Calculated properties

Task: estimate the GGA-PBE result for a neutral O vacancy defect (site 2 of 2) in NbTaLi<sub>2</sub>O<sub>6</sub> (R3) (40-atom host supercell, chemical potentials taken from the elemental phases).
Answer: defect formation energy 6.08 eV

Q: What does GGA-PBEsol give for a neutral Si vacancy defect (site 3 of 3) in Si<sub>6</sub>C<sub>5</sub>Ge (P31m) (36-atom host supercell, chemical potentials taken from the elemental phases) (remark: doubtful: it includes the strain energy of another functional's geometry)?
A: The defect formation energy is 2.69 eV.

Task: estimate the MACE-MPA-0+D3(BJ) (machine-learned potential) result for a neutral W-on-Mo antisite in WMoS2Te2 (P3m1) (24-atom cell, from the pure elements).
Answer: defect formation energy 0.33 eV

Q: What does PET-OMat-S (machine-learned potential) give for the neutral Li interstitial in ZnCdMg<sub>2</sub>Te<sub>4</sub> (P3m1) (32-atom host supercell, chemical potentials taken from the elemental phases)?
A: The defect formation energy is -0.35 eV.

Task: estimate the PBE+D3 result for a neutral Li vacancy defect (11-fold site) in BiLi<sub>3</sub> (P6<sub>3</sub>/mmc) (supercell of 24 atoms, under lithium-rich conditions).
Answer: defect formation energy 1.47 eV

Q: What does r²SCAN give for a neutral As-on-Co antisite defect in CoLiAs (P4/nmm) (24-atom host supercell, chemical potentials taken from the elemental phases)?
A: The defect formation energy is 1.76 eV.

Task: estimate the rev-vdW-DF2 result for a neutral Se vacancy defect (site 5 of 7) in MoW<sub>3</sub>Se<sub>7</sub>Te (Cm) (24-atom host supercell, chemical potentials taken from the elemental phases) (remark: doubtful: it includes the strain energy of another functional's geometry).
Answer: defect formation energy 3.50 eV

Q: What does r²SCAN give for a neutral Pb-on-Mg antisite in MgPb2SSe2 (P-3m1) (24-atom cell, from the pure elements)?
A: The defect formation energy is 1.73 eV.

Task: estimate the TPSS result for a neutral Mo vacancy defect in ordered W<sub>0.8</sub>Mo<sub>0.2</sub>N (P-6m2) (40-atom host supercell, chemical potentials taken from the elemental phases) (remark: doubtful: it includes the strain energy of another functional's geometry).
Answer: defect formation energy -0.98 eV

Q: What does LDA give for a neutral Sb vacancy defect (site 6 of 6) in Al<sub>2</sub>GaIn<sub>3</sub>Sb<sub>6</sub> (Cm) (36-atom host supercell, chemical potentials taken from the elemental phases) (remark: doubtful: it includes the strain energy of another functional's geometry)?
A: The defect formation energy is 3.24 eV.

Q: What does MACE-MPA-0 (machine-learned potential) give for a neutral O vacancy defect (site 2 of 3) in ordered Mg<sub>0.75</sub>Zn<sub>0.25</sub>O (Pmmm) (32-atom host supercell, chemical potentials taken from the elemental phases)?
A: The defect formation energy is 5.94 eV.

Q: What does WC give for a neutral Pt-on-Sb antisite defect in half-Heusler PtMnSb (24-atom host supercell, chemical potentials taken from the elemental phases) (remark: doubtful: it includes the strain energy of another functional's geometry)?
A: The defect formation energy is 1.73 eV.

Q: What does PBE+D3(BJ) give for a neutral Se-on-W antisite defect in MoWSSe<sub>3</sub> (P3m1) (-2% biaxial (0001) strain, 24-atom supercell, elemental reference states)?
A: The defect formation energy is 5.71 eV.

Task: estimate the LDA result for a neutral Al-on-Sb antisite in InAlSbBi (R3m) (28-atom cell, from the pure elements) (remark: doubtful: it includes the strain energy of another functional's geometry).
Answer: defect formation energy 2.02 eV

Q: What does SevenNet-l3i5+D3(BJ) (machine-learned potential) give for a neutral Se-on-Te antisite defect (next to 3 In) in GaIn<sub>3</sub>Te<sub>2</sub>Se<sub>2</sub> (P3m1) (32-atom host supercell, chemical potentials taken from the elemental phases)?
A: The defect formation energy is -0.53 eV.

Q: What does PBE+D4 give for a neutral Bi vacancy defect (site 4 of 6) in Bi<sub>3</sub>Te<sub>2</sub>Se (P3m1) (36-atom host supercell, chemical potentials taken from the elemental phases) (remark: doubtful: it includes the strain energy of another functional's geometry)?
A: The defect formation energy is 2.26 eV.

Task: estimate the PET-MAD-S 1.6 (machine-learned potential) result for a neutral Ga vacancy defect (next to 4 P) in Ga<sub>4</sub>In<sub>2</sub>P<sub>3</sub>Sb<sub>3</sub> (Pmm2) (24-atom host supercell, chemical potentials taken from the elemental phases).
Answer: defect formation energy 3.64 eV

Q: What does SevenNet-0 (machine-learned potential) give for the neutral F interstitial in SnTaSe<sub>4</sub> (P-3m1) (24-atom host supercell, chemical potentials taken from the elemental phases) (remark: doubtful: it includes the strain energy of another functional's geometry)?
A: The defect formation energy is -1.89 eV.

Task: estimate the r²SCAN result for a neutral N vacancy (site 1 of 7) in Hf7ZrCN7 (P1) (32-atom cell, from the pure elements) (remark: doubtful: it includes the strain energy of another functional's geometry).
Answer: defect formation energy 3.42 eV

Q: What does RPBE give for a neutral Al-on-Sc antisite defect (site 2 of 2) in ordered Sc<sub>0.6</sub>Al<sub>0.4</sub>N (R-3m) (40-atom host supercell, chemical potentials taken from the elemental phases) (remark: doubtful: it includes the strain energy of another functional's geometry)?
A: The defect formation energy is 1.58 eV.

Q: What does GGA-PBE give for a neutral In vacancy defect (site 3 of 3) in ordered In<sub>0.75</sub>Ga<sub>0.25</sub>As (P1) (32-atom host supercell, chemical potentials taken from the elemental phases) (remark: doubtful: it includes the strain energy of another functional's geometry)?
A: The defect formation energy is 2.48 eV.

Q: What does GGA-PBEsol give for a neutral Cu vacancy defect in chalcopyrite GaCuSe<sub>2</sub> (I-42d) (32-atom host supercell, chemical potentials taken from the elemental phases) (remark: doubtful: it includes the strain energy of another functional's geometry)?
A: The defect formation energy is -0.20 eV.

Q: What does PET-OMat-S (machine-learned potential) give for a neutral Zr vacancy defect in ordered Hf<sub>0.5</sub>Zr<sub>0.5</sub>O<sub>2</sub> (P-4m2) (24-atom host supercell, chemical potentials taken from the elemental phases)?
A: The defect formation energy is 16.11 eV.

Q: What does GGA-PBE give for a neutral Si vacancy defect (site 3 of 3) in ordered W<sub>0.75</sub>Mo<sub>0.25</sub>Si<sub>2</sub> (Immm) (36-atom host supercell, chemical potentials taken from the elemental phases)?
A: The defect formation energy is 2.52 eV.

Task: estimate the PET-OMat-S (machine-learned potential) result for a neutral Li vacancy defect (site 2 of 3) in Li<sub>6</sub>SiWS<sub>8</sub> (P-42m) (32-atom host supercell, chemical potentials taken from the elemental phases).
Answer: defect formation energy 2.68 eV

Q: What does AM05 give for a neutral Rh vacancy in RhO2 (P42/mnm) (24-atom cell, O-rich) (remark: doubtful: it includes the strain energy of another functional's geometry)?
A: The defect formation energy is 2.37 eV.

Task: estimate the GGA-PBEsol result for a neutral Mg-on-Ag antisite defect in MgAgY (P31m) (27-atom host supercell, chemical potentials taken from the elemental phases).
Answer: defect formation energy 0.31 eV

Task: estimate the PET-OMat-S (machine-learned potential) result for a neutral Cu-on-S antisite defect in Co<sub>2</sub>CuS<sub>4</sub> (I4<sub>1</sub>/amd) (28-atom host supercell, chemical potentials taken from the elemental phases).
Answer: defect formation energy 2.00 eV

Task: estimate the GGA-PBEsol result for a neutral Li vacancy defect (next to 4 Ag and 4 Li) in AlAgLi<sub>2</sub> (F-43m) (32-atom host supercell, chemical potentials taken from the elemental phases).
Answer: defect formation energy 1.36 eV

Q: What does r²SCAN give for a neutral Ni vacancy defect in AlCuNiCo (I-4m2) (32-atom host supercell, chemical potentials taken from the elemental phases) (remark: doubtful: it includes the strain energy of another functional's geometry)?
A: The defect formation energy is 0.95 eV.

Q: What does r²SCAN give for a neutral Co vacancy defect in Al<sub>2</sub>CoRh (P4/mmm) (32-atom host supercell, chemical potentials taken from the elemental phases)?
A: The defect formation energy is 1.22 eV.

Task: estimate the PET-OMat-S (machine-learned potential) result for a neutral Sr vacancy defect in EuGe2-type SrGe<sub>2</sub> (supercell of 27 atoms, under strontium-rich conditions).
Answer: defect formation energy 2.36 eV